First-principles data

solid Pt(C9H5F5NO)2 (C9H5F5NO has SMILES [O-]C(=Cc1ccccn1)C(F)(F)C(F)(F)F), molecular solid in P21/c, primitive cell of 2 formula units, assumed to pack like the corresponding palladium compound | rev-vdW-DF2 (remark: this method missed its lab check on differences between like compounds; probably too high, as the crystal has no thermal expansion or disorder) | molar entropy of sublimation at T = 298 K and p = 1 bar: 273 J/(mol K)